crystal, symmetry, method, result
GeMo₉, "P-1, no. 2", r2SCAN meta-GGA, mass per unit volume 10.05 g cm⁻³; energy above the convex hull of competing phases 67 meV atom⁻¹; cohesion energy 5.45 eV per atom; density of states at the Fermi level 0.52 per eV per atom
Al₃LuO₆, "Pna2₁, no. 33", r2SCAN meta-GGA, mass per unit volume 5.79 g cm⁻³; energy above the convex hull of competing phases 48 meV atom⁻¹; cohesion energy 6.64 eV per atom
Gd₂Ge₂In, "P4/mbm, no. 127", r2SCAN meta-GGA, mass per unit volume 8.18 g cm⁻³; cohesion energy 4.42 eV per atom; density of states at the Fermi level 0.50 per eV per atom
Cu₃Te₄Zn, "Cm, no. 8", r2SCAN+rVV10, mass per unit volume 6.41 g cm⁻³; energy above the convex hull of competing phases 12 meV atom⁻¹; cohesion energy 3.19 eV per atom; density of states at the Fermi level 0.26 per eV per atom
C₁₃H₇N₃Se, "P2₁, no. 4", r2SCAN+D4, mass per unit volume 1.81 g cm⁻³; energy above the convex hull of competing phases 285 meV atom⁻¹
As₆Co₃Nb₂, "C2/m, no. 12", r2SCAN+rVV10, mass per unit volume 7.95 g cm⁻³; cohesion energy 4.54 eV per atom; density of states at the Fermi level 0.443 per eV per atom
FeLi₄NbO₁₁Si₂, "Pm, no. 6", r2SCAN meta-GGA, mass per unit volume 3.38 g cm⁻³; cohesion energy 5.43 eV per atom
C₂CaO₆Sn, "P2₁2₁2, no. 18", r2SCAN meta-GGA, mass per unit volume 3.07 g cm⁻³; energy above the convex hull of competing phases 110 meV atom⁻¹; cohesion energy 5.63 eV per atom
Cr₂GeTe₃, "P-3, no. 147", r2SCAN+rVV10, mass per unit volume 6.21 g cm⁻³; energy above the convex hull of competing phases 35 meV atom⁻¹; cohesion energy 3.52 eV per atom; density of states at the Fermi level 0.23 per eV per atom
Cu₂F₆Fe, "C2/c, no. 15", r2SCAN+U, mass per unit volume 4.72 g cm⁻³; energy above the convex hull of competing phases 63 meV atom⁻¹
Ba₃Mo₂O₈, "C2, no. 5", r2SCAN+U, mass per unit volume 5.53 g cm⁻³; energy above the convex hull of competing phases 73 meV atom⁻¹
Ni₂Y, "P6₃/mmc, no. 194", r2SCAN meta-GGA, mass per unit volume 7.53 g cm⁻³; energy above the convex hull of competing phases 31 meV atom⁻¹; cohesion energy 4.82 eV per atom; density of states at the Fermi level 0.68 per eV per atom
Au₃P₃V₂, "C2/m, no. 12", r2SCAN+rVV10, mass per unit volume 10.83 g cm⁻³; energy above the convex hull of competing phases 62 meV atom⁻¹; cohesion energy 4.43 eV per atom; density of states at the Fermi level 0.25 per eV per atom
CaPo₄Y₂, "P2/c, no. 13", r2SCAN+rVV10, mass per unit volume 6.83 g cm⁻³; energy above the convex hull of competing phases 7 meV atom⁻¹; cohesion energy 4.38 eV per atom
MgBeO2, Pmn21, r2SCAN meta-GGA, mass per unit volume 3.33 g cm⁻³; energy above the convex hull of competing phases 52 meV atom⁻¹; cohesion energy 5.72 eV per atom
HfMoRu, "P2/m, no. 10", r2SCAN meta-GGA, mass per unit volume 12.63 g cm⁻³; energy above the convex hull of competing phases 151 meV atom⁻¹; cohesion energy 6.52 eV per atom; density of states at the Fermi level 0.30 per eV per atom